Calculated properties

crystal & system & theory & remark & QCC C_Q for In-115 [MHz] & η (EFG) \\
\hline
amorphous InGaZnO$_4$ quenched at 270 K/ps & In atom (bonded to 5 O and 1 H; to 6 O without the defect; 1.98 Å from the defect) at an O vacancy holding two H (charge 0; as two H on metals; the missing O was bonded to 2 In and 2 Ga; nearest metals Ga at 1.8 Å, In at 2.1 Å, Ga at 2.4 Å, In at 2.5 Å and In at 3.6 Å) & r2SCAN & such values missed their lab check, which had only other elements; a learned potential made the glass; the sign means little, as η is near 1 & -133 & 0.93 \\